Computed values

Q: What does DFT-r2SCAN give for Au2 Pd1 Sr1 (R-3m, No. 166)?
A: The Fermi-level density of states is 0.30 per eV per atom.

Q: What does r2SCAN+rVV10 give for Ce1 Pa3 Se8 (R-3m, No. 166)?
A: The Fermi-level density of states is 0.46 per eV per atom.

Q: What does DFT-r2SCAN give for LaAgGa5 (P4/mmm)?
A: The Fermi-level density of states is 0.40 per eV per atom.

Q: What does DFT-r2SCAN give for Ca1 Pt1 Rh1 (Imma, No. 74)?
A: The Fermi-level density of states is 0.48 per eV per atom.

Task: estimate the DFT-r2SCAN result for Cu1 Ni4 Zn1 (Cmmm, No. 65).
Answer: Fermi-level density of states 1.24 per eV per atom

Q: What does DFT-r2SCAN give for Rh1 Ta2 V1 (P4/mmm, No. 123)?
A: The Fermi-level density of states is 0.78 per eV per atom.

Task: estimate the DFT-r2SCAN result for Hf6 Ni2 S1 (C2/m, No. 12).
Answer: Fermi-level density of states 0.75 per eV per atom

Task: estimate the DFT-r2SCAN result for Ba1 O12 Pd6 (C2/m, No. 12).
Answer: Fermi-level density of states 0.34 per eV per atom

Q: What does DFT-r2SCAN give for Ba2 In3 Mg6 (P-62m, No. 189)?
A: The Fermi-level density of states is 0.63 per eV per atom.

Q: What does DFT-r2SCAN give for As1 Au1 Se1 (P1, No. 1)?
A: The Fermi-level density of states is 0.22 per eV per atom.

Task: estimate the DFT-r2SCAN result for Ag3 Sc1 Zn2 (P6_3/mmc, No. 194).
Answer: Fermi-level density of states 0.47 per eV per atom

Q: What does DFT-r2SCAN give for Zr2Pd5Pt (Pbam)?
A: The Fermi-level density of states is 0.23 per eV per atom.

Q: What does DFT-r2SCAN give for As1 Co1 Mo1 (Pnma, No. 62)?
A: The Fermi-level density of states is 0.27 per eV per atom.

Q: What does DFT-r2SCAN give for Fe1 Sn3 Ti5 (Pbcm, No. 57)?
A: The Fermi-level density of states is 0.64 per eV per atom.

Q: What does DFT-r2SCAN give for BaScIn (P4/nmm)?
A: The Fermi-level density of states is 0.049 per eV per atom.

Q: What does DFT-r2SCAN give for PrTiGe (P4/nmm)?
A: The Fermi-level density of states is 0.50 per eV per atom.